* HfGeSi2O8 (Pmmm): LAK (remark: doubtful: it includes the strain energy of another functional's geometry) formation energy referenced to the Pmmm phases of GeSiO₄ and HfSiO₄ 37.76 meV atom⁻¹